According to r2SCAN+rVV10, Fm-3m ThN(100) on I4/mmm Ca4Bi2O(001) has a d<sub>min</sub> (film–substrate) of 2.40 angstrom and a dipole-induced potential shift at the interface of -0.110 eV. According to r2SCAN+rVV10, Re(10-10) (P6<sub>3</sub>/mmc) deposited on BP(110) (F-43m), coincidence cell 2 has a d<sub>min</sub> (film–substrate) of 2.31 angstrom and a dipole-induced potential shift at the interface of -0.677 eV. At the r2SCAN+rVV10 level, Nb(110) (Im-3m) deposited on MgPdF<sub>6</sub>(01-12) (R-3) shows a d<sub>min</sub> (film–substrate) of 2.06 angstrom and a dipole-induced potential shift at the interface of -2.95 eV. At the r2SCAN+rVV10 level, Pnma Cr3C(010) on Fm-3m CaF2(111) shows a d<sub>min</sub> (film–substrate) of 1.97 angstrom and a dipole-induced potential shift at the interface of 2.10 eV. According to r2SCAN+rVV10, Ag(111) (Fm-3m) deposited on HgCdO<sub>2</sub>(11-1) (C2/m) has a d<sub>min</sub> (film–substrate) of 2.32 angstrom and a dipole-induced potential shift at the interface of 0.122 eV. According to r2SCAN+rVV10, Sn(100) (I4<sub>1</sub>/amd) deposited on AlAs(110) (F-43m) has a d<sub>min</sub> (film–substrate) of 2.65 angstrom and a dipole-induced potential shift at the interface of -0.593 eV. According to r2SCAN+rVV10, Zr<sub>2</sub>Ni(110) (I4/mcm) deposited on CaPtF<sub>6</sub>(01-12) (R-3) has a d<sub>min</sub> (film–substrate) of 1.94 angstrom and a dipole-induced potential shift at the interface of -2.27 eV. At the r2SCAN+rVV10 level, C(110) (Fd-3m) deposited on BaB<sub>2</sub>O<sub>4</sub>(11-20) (R3c) shows a d<sub>min</sub> (film–substrate) of 1.39 angstrom. At the r2SCAN+rVV10 level, CuSe<sub>2</sub>(101) (Pnnm) deposited on CuAlTe<sub>2</sub>(110) (I-42d) shows a d<sub>min</sub> (film–substrate) of 2.35 angstrom and a dipole-induced potential shift at the interface of 0.219 eV. At the r2SCAN+rVV10 level, Fm-3m Rh(100) on I41/a AgTcO4(001) shows a d<sub>min</sub> (film–substrate) of 2.00 angstrom and a dipole-induced potential shift at the interface of -0.438 eV. According to r2SCAN+rVV10, Fm-3m NbN(100) on Pm-3m BaZrO3(100) has a d<sub>min</sub> (film–substrate) of 2.15 angstrom and a dipole-induced potential shift at the interface of 1.68 eV. According to r2SCAN+rVV10, YMg(100) (Pm-3m) deposited on BaSnO<sub>3</sub>(100) (Pm-3m) has a d<sub>min</sub> (film–substrate) of 1.88 angstrom and a dipole-induced potential shift at the interface of -0.262 eV. At the r2SCAN+rVV10 level, TmTl(110) (Pm-3m) deposited on Ca<sub>3</sub>PN(110) (Pm-3m) shows a d<sub>min</sub> (film–substrate) of 2.13 angstrom and a dipole-induced potential shift at the interface of 2.35 eV. According to r2SCAN+rVV10, I4/mmm Mn2Au(110) on R-3m RbSmSe2(10-14) has a d<sub>min</sub> (film–substrate) of 2.75 angstrom and a dipole-induced potential shift at the interface of 1.67 eV. According to r2SCAN+rVV10, VH<sub>2</sub>(111) (Fm-3m) deposited on MoTe<sub>2</sub>(0001) (P6<sub>3</sub>/mmc) has a d<sub>min</sub> (film–substrate) of 2.68 angstrom and a dipole-induced potential shift at the interface of 0.239 eV. According to r2SCAN+rVV10, MnGa(001) (P4/mmm) deposited on Bi<sub>2</sub>OS<sub>2</sub>(001) (P4/nmm) has a d<sub>min</sub> (film–substrate) of 2.45 angstrom. According to r2SCAN+rVV10, MgO<sub>2</sub>H<sub>2</sub>(0001) (P-3m1) deposited on SiO<sub>2</sub>(10-10) (P3<sub>2</sub>21) has a d<sub>min</sub> (film–substrate) of 1.44 angstrom. At the r2SCAN+rVV10 level, Al(100) (Fm-3m) deposited on CaGeN<sub>2</sub>(001) (I-42d) shows a d<sub>min</sub> (film–substrate) of 1.91 angstrom and a dipole-induced potential shift at the interface of 1.16 eV. According to r2SCAN+rVV10, Co<sub>2</sub>B(211) (I4/mcm) deposited on KLaO<sub>2</sub>(10-14) (R-3m) has a d<sub>min</sub> (film–substrate) of 1.39 angstrom and a dipole-induced potential shift at the interface of 3.47 eV. According to r2SCAN+rVV10, C(0001) (P6<sub>3</sub>/mmc) deposited on ZnSiN<sub>2</sub>(100) (Pna2<sub>1</sub>) has a d<sub>min</sub> (film–substrate) of 3.00 angstrom and a dipole-induced potential shift at the interface of -0.540 eV. At the r2SCAN+rVV10 level, CaZn<sub>2</sub>P<sub>2</sub>(0001) (P-3m1) deposited on Si(111) (Fd-3m) shows a d<sub>min</sub> (film–substrate) of 2.43 angstrom. According to r2SCAN+rVV10, HoAs(100) (Fm-3m) deposited on Ba<sub>2</sub>ZnN<sub>2</sub>(001) (I4/mmm) has a d<sub>min</sub> (film–substrate) of 2.32 angstrom and a dipole-induced potential shift at the interface of 3.34 eV. At the r2SCAN+rVV10 level, Ag(100) (Fm-3m) deposited on KZnF<sub>3</sub>(100) (Pm-3m) shows a d<sub>min</sub> (film–substrate) of 2.55 angstrom and a dipole-induced potential shift at the interface of -0.202 eV. According to r2SCAN+rVV10, SrTl(110) (Pm-3m) deposited on ZrMo<sub>2</sub>O<sub>8</sub>(001) (C2/c) has a d<sub>min</sub> (film–substrate) of 2.37 angstrom and a dipole-induced potential shift at the interface of -2.14 eV. At the r2SCAN+rVV10 level, YSb(100) (Fm-3m) deposited on NaO(10-10) (P-62m) shows a d<sub>min</sub> (film–substrate) of 2.12 angstrom and a dipole-induced potential shift at the interface of 2.24 eV. At the r2SCAN+rVV10 level, PtAl(100) (P2<sub>1</sub>3) deposited on AgInS<sub>2</sub>(110) (I-42d) shows a d<sub>min</sub> (film–substrate) of 2.29 angstrom and a dipole-induced potential shift at the interface of -0.751 eV. At the r2SCAN+rVV10 level, TiH<sub>2</sub>(101) (I4/mmm) deposited on BiVO<sub>4</sub>(11-1) (C2/c) shows a d<sub>min</sub> (film–substrate) of 1.93 angstrom and a dipole-induced potential shift at the interface of 0.455 eV. At the r2SCAN+rVV10 level, PtSb(10-11) (P6<sub>3</sub>/mmc) deposited on PbSe(100) (Fm-3m) shows a d<sub>min</sub> (film–substrate) of 2.51 angstrom and a dipole-induced potential shift at the interface of 0.768 eV. According to r2SCAN+rVV10, Au(110) (Fm-3m) deposited on Sr<sub>3</sub>GeO(100) (Pnma) has a d<sub>min</sub> (film–substrate) of 2.52 angstrom and a dipole-induced potential shift at the interface of 3.06 eV. At the r2SCAN+rVV10 level, Ta(110) (Im-3m) deposited on AlGa<sub>3</sub>N<sub>4</sub>(010) (Cm) [wurtzite (11-20)] shows a d<sub>min</sub> (film–substrate) of 2.06 angstrom and a dipole-induced potential shift at the interface of 0.920 eV. At the r2SCAN+rVV10 level, Nb(110) (Im-3m) deposited on SnNb<sub>2</sub>O<sub>6</sub>(001) (C2/c) shows a d<sub>min</sub> (film–substrate) of 2.09 angstrom and a dipole-induced potential shift at the interface of -0.255 eV. According to r2SCAN+rVV10, Dy(10-10) (P6<sub>3</sub>/mmc) deposited on Gd<sub>2</sub>O<sub>3</sub>(110) (Ia-3) has a d<sub>min</sub> (film–substrate) of 2.14 angstrom and a dipole-induced potential shift at the interface of 2.27 eV.